DFT results

MgIrBr6 (space group C2), (101) surface by r²SCAN => electron work function 6.7 eV
Zr<sub>5</sub>CoSb<sub>3</sub> (space group P6<sub>3</sub>/mcm) by r²SCAN => mean atomic volume 21 A^3/atom
Ce<sub>2</sub>Pt<sub>8</sub>B (space group Amm2) by r²SCAN (remark: the magnetic order is undecided) => maximum local magnetic moment 0.80 μ_B, magnetization 0.10 T, Fermi-level spin polarization magnitude 47 %, energy of the lowest non-ferromagnetic order relative to the ferromagnetic state 1 meV per magnetic atom
Cr3Si-type Nb<sub>3</sub>Al, (1 0 0) surface plane by r²SCAN => E<sub>surf</sub> 2.2 J m-2
Lu5In3 (space group P63/mcm), (10-12) surface by r²SCAN => electron work function 3.8 eV
HfTiN<sub>2</sub> (space group P6<sub>3</sub>/mmc), spin-orbit: if heavy by the Boltzmann equation for a metal (on r2SCAN's electron-phonon coupling, with PBEsol's spin-orbit correction) => ρ<sub>ph</sub>(300 K) 46.16 micro-ohm cm, minimum over directions of the phonon-limited resistivity ρ at 300 K (r2SCAN, with SOC correction if any) 26.57 micro-ohm cm, resistivity anisotropy ρ<sub>max</sub>/ρ<sub>min</sub> (r2SCAN, with any spin-orbit correction) 2.75, electronic mean free path ℓ at T = 300 K from r²SCAN, with any spin–orbit coupling correction included 4.6 nm, electron Drude lifetime τ<sub>D</sub> at T = 300 K from r2SCAN, with spin–orbit correction if any 9.5 fs, r2SCAN resistivity of a square wire of width 8 nm at 300 K, including any spin-orbit correction 34.4 micro-ohm cm
HfZr<sub>3</sub>O<sub>8</sub> (space group P1), (0 0 1) surface plane by r2SCAN+rVV10 => E<sub>surf</sub> 1.9 J m-2
ScTcSn<sub>4</sub> (space group I4/mcm) by r²SCAN => density 7.70 g/cm3, energy above the lowest-energy combination of other phases -62 meV per atom, atomization energy per atom 4.19 eV atom⁻¹, density of states at the Fermi energy 0.18 per eV per atom
cubic CoO (space group Fm-3m) by r²SCAN => calculated minimum direct energy gap 1.41 eV
La<sub>2</sub>UTc<sub>2</sub> (space group C2/c), (2 0 -1) surface plane by r2SCAN+rVV10 => electron work function 3.3 eV
CuMg2AlS4 (space group I-42m) by r²SCAN => shear modulus 26 GPa, E 71 GPa
Ba4Nb2O9 (space group P63/m), (10-10) surface by r²SCAN => E<sub>surf</sub> 0.8 J m-2
rhombohedral Sm by rev-vdW-DF2 (remark: 4f moments left out) => magnetic moment per atom 0.0 μ_B/atom
CdZn<sub>3</sub>O<sub>4</sub> (space group P-43m) by r2SCAN+rVV10 => phononic thermal conductivity κ<sub>ph</sub> parallel to the crystallographic a axis at 300 K from the BTE at the r2SCAN level 15.84 W/m-K, κ<sub>lat</sub>,b (300 K, BTE, r2SCAN) 15.84 W/m-K, lattice thermal conductivity κ<sub>L</sub> in the c direction at 300 K from the phonon BTE with the r2SCAN functional 15.84 W/m-K, mean free path above which phonons carry half of the heat at 300 K (Boltzmann transport, r²SCAN) 50.3 nm, isotopically pure average lattice thermal conductivity at 300 K (r2SCAN, BTE) 16.87 W/m-K, proportion of heat-carrying phonon scattering due to four-phonon interactions in an r2SCAN BTE calculation at 300 K 14.3 %
Lu<sub>2</sub>Sn<sub>2</sub>O<sub>7</sub> (space group Fd-3m) by HSE06 => calculated VBM–CBM gap 4.4 eV
HgGa4As4S (space group R3m) by r2SCAN+rVV10 => phononic thermal conductivity κ<sub>ph</sub> parallel to the crystallographic a axis at 300 K from the BTE at the r2SCAN level 7.88 W/m-K, κ<sub>lat</sub>,b (300 K, BTE, r2SCAN) 7.88 W/m-K, lattice thermal conductivity κ<sub>L</sub> in the c direction at 300 K from the phonon BTE with the r2SCAN functional 1.88 W/m-K, mean free path above which phonons carry half of the heat at 300 K (Boltzmann transport, r²SCAN) 25.6 nm, isotopically pure average lattice thermal conductivity at 300 K (r2SCAN, BTE) 5.96 W/m-K, proportion of heat-carrying phonon scattering due to four-phonon interactions in an r2SCAN BTE calculation at 300 K 20.1 %
Y<sub>3</sub>ScO<sub>6</sub> (space group R-3), (21-31) surface plane by r²SCAN => E<sub>surf</sub> 1.4 J m-2
K<sub>3</sub>SbSe<sub>4</sub> (space group R3c) by r2SCAN+rVV10 => ΔE<sub>f</sub> -1.0 eV atom⁻¹
Ba<sub>2</sub>GdCu<sub>3</sub>O<sub>6</sub> (space group P4/mmm) by r2SCAN+U (remark: with a line 98% as strong at 572 cm⁻¹) => strongest IR peak position 334 cm-1
GaTaBr<sub>8</sub> (space group Cmcm) by r²SCAN => mean atomic volume 35 A^3/atom
Y<sub>3</sub>IrO (space group Cmcm) by r2SCAN, for the best-conducting or the mean polarisation (remark: above a zero of ε1 at 2.11 eV that is too damped to count) => lowest plasmon energy for the most conductive or the average polarisation 5.85 eV
MnAu3Al (space group P21/m), (100) surface by r²SCAN => E<sub>surf</sub> 1.0 J m-2
Rb<sub>3</sub>In<sub>2</sub>As<sub>2</sub> (space group Immm) by r2SCAN+rVV10 => density 4.22 g/cm3, energy above the lowest-energy combination of other phases 43 meV per atom, atomization energy per atom 2.48 eV atom⁻¹, density of states at the Fermi energy 0.34 per eV per atom
Pd<sub>4</sub>As (space group P-42<sub>1</sub>c) by r²SCAN => magnetic moment per atom 0.0 μ_B/atom
YHS (space group P-6m2), temperature: 300 by Boltzmann equation in the hybrid HSE06 => mean phonon thermal conductivity at 300 K from Boltzmann transport with the HSE06 hybrid functional 28.75 W/m-K, κ<sub>L</sub> along the lowest-κ direction at 300 K (HSE06, BTE) 23.85 W/m-K, lattice thermal conductivity anisotropy ratio κ<sub>max</sub>/κ<sub>min</sub> at 300 K (BTE, HSE06) 1.31, average phonon broadening relative to mode frequency at 300 K from the BTE with the HSE06 hybrid functional 0.40 %, coherence (tunnelling) conductivity normalised to total κ<sub>L</sub> at 300 K (HSE06 + BTE) 0.00 %
ilmenite-type ZnTiO<sub>3</sub> by HSE06 => calculated minimum direct energy gap 4.78 eV [expt.: band gap 3.06 eV]
Mg<sub>4</sub>Te<sub>3</sub>S (space group Pmm2) by r2SCAN+rVV10, for one domain at 0 K => absolute c-axis piezoelectric strain coefficient d<sub>33</sub> 0.5 pC/N
BaPbO<sub>3</sub> (space group Imma) by HSEsol => calculated VBM–CBM gap 0.6 eV
YNiSb (space group F-43m) by r2SCAN's bands fitted to HSE06's (with spin-orbit coupling) => SOC-included HSE06 gap of the input bands 0.39 eV
Ag<sub>2</sub>GeSeS<sub>2</sub> (space group Cc) by r²SCAN => density 5.11 g/cm3, energy above the lowest-energy combination of other phases 17 meV per atom, atomization energy per atom 3.28 eV atom⁻¹
ZrCl (space group R-3m) by optB86b-vdW => ΔE<sub>f</sub> -1.5 eV atom⁻¹ [expt.: formation enthalpy -63 kcal/mol (single crystal, 298.15 K)]
MgTa<sub>2</sub>N<sub>3</sub> (space group P6<sub>3</sub>/mcm), (11-22) surface plane by r²SCAN => electron work function 3.9 eV